Computed values

transition-state theory on rev-vdW-DF2//r²SCAN+rVV10 predicts that trimethoxy(propyl)silane adsorbed on amorphous SiO2 with 4.1 OH per nm² (1.45 nm² cell, gas at 10 Pa) (remark: not checked against measurements; one patch of a glass that a learned potential made; the slab has a lower form) has a log10(θ) at adsorption-desorption equilibrium for the intact molecule, 250 °C, reactions ignored of -4.2.